Computed values

- FeNi₂O₆Os in #146: r2SCAN+U bulk modulus 206 GPa
- As₂Ba₈Cr₄Hf₅O₂₀Sc₂V₂ in #123: DFT (PBEsol) bulk modulus 133 GPa